[HSE12] rhombohedral CdPb4STe4 (11-20) surface in R-3m, 8.8 Å film: VBM depth below vacuum = 5.24 eV
[HSEsol] SnS2, O substituting for S in a sheet, 1 in 24: VBM depth below vacuum = 7.38 eV
[HSE06] RbSrSb in P4/nmm, (100) surface, 14.0 Å film: VBM depth below vacuum = 3.53 eV
[HSE06] hexagonal ScLuY2O6 (11-20) surface in P-6m2, 7.2 Å film: VBM depth below vacuum = 5.55 eV